DFT results

DFT-r2SCAN predicts that orthorhombic Ba2Pd4In5 (space group Fmmm) has an electrons per atom (filled shells, Ba 5p) of 6.0, a band centre from the Fermi level (filled shells, Ba 5p) of -13.85 eV, an electrons per atom (filled shells, Pd 4d) of 9.4, a band centre from the Fermi level (filled shells, Pd 4d) of -2.96 eV, an electrons per atom (filled shells, In 5s) of 1.2 and a band centre from the Fermi level (filled shells, In 5s) of -5.70 eV.